[r²SCAN+rVV10] ZnInGaTe4 in I-4: calculated energy band gap = 1.47 eV
[HSE06] plattnerite (PbO2): calculated energy band gap = 0.00 eV; vs experiment: optical gap = 1.7 eV (β)